Simulation summary

YSc5InN7 in Cm, neutral Sc vacancy (site 4 of 5), 28-atom cell by DFT (LDA) (remark: doubtful) => total spin moment per cell 0.000 μ_B, maximum spin magnetic moment on a single atom 0.000 μ_B